{"formula": "a free-standing (0001) film of 6 cation layers cut from wurtzite (P63mc) AlN", "case": "2×2 cell, with 4 × (OH⁻ added on the positive face and H⁺ added on the negative face) per 33 Å² cell", "xc": "r²SCAN+rVV10", "remark": "not checked against measurements; unsure, as the film's gap is nearly or fully closed in r2SCAN+rVV10; sensitive to the arrangement of H", "vacuum level at the polarization's positive face minus that at its negative face [eV]": 2.15}
{"formula": "substrate-free Hf₀.₅Zr₀.₅O₂ film with a thickness of 6 cation layers, cut parallel to the (001) plane of the polar Pca21 crystal", "case": "polar axis c, Hf and Zr in alternate planes, with 2 H2O taken up on each face and 1 × (H⁺ taken off on the positive face and H⁺ added on the negative face) per 26 Å² cell", "xc": "r²SCAN on r²SCAN+rVV10 geometries", "remark": "not checked against measurements; sensitive to the arrangement of H", "vacuum level at the polarization's positive face minus that at its negative face [eV]": 0.53}
{"formula": "substrate-free ZrO₂ film with a thickness of 12 cation layers, cut parallel to the (001) plane of the polar Pca21 crystal", "case": "polar axis c, with 2 H2O taken up on each face and 1 × (H⁺ taken off on the positive face and H⁺ added on the negative face) per 27 Å² cell", "xc": "LDA on r²SCAN+rVV10 geometries", "remark": "not checked against measurements; sensitive to the arrangement of H", "vacuum level at the polarization's positive face minus that at its negative face [eV]": 0.80}
{"formula": "substrate-free HfO₂ film with a thickness of 8 cation layers, cut parallel to the (101) plane of the polar Pca21 crystal", "case": "polar axis c, with 1 × (Cl⁻ added on the positive face and H⁺ added on the negative face) per 36 Å² cell", "xc": "r²SCAN on r²SCAN+rVV10 geometries", "remark": "not checked against measurements; sensitive to the arrangement of H", "vacuum level at the polarization's positive face minus that at its negative face [eV]": 1.39}
{"formula": "(0001)-cut slab of B4 (wurtzite, P63mc) ZnO with 6 cationic layers and vacuum on both sides", "case": "2×2 cell, with 2 × (NH2⁻ added on the positive face and H⁺ added on the negative face) per 36 Å² cell", "xc": "PBEsol on r²SCAN+rVV10 geometries", "remark": "not checked against measurements; sensitive to the arrangement of H", "vacuum level at the polarization's positive face minus that at its negative face [eV]": -0.20}
{"formula": "(0001)-cut slab of B4 (wurtzite, P63mc) GaN with 4 cationic layers and vacuum on both sides", "case": "2×2 cell, with 3 × (F⁻ added on the positive face and H⁺ added on the negative face) per 35 Å² cell", "xc": "r²SCAN+rVV10", "remark": "not checked against measurements; sensitive to the arrangement of H", "vacuum level at the polarization's positive face minus that at its negative face [eV]": 3.20}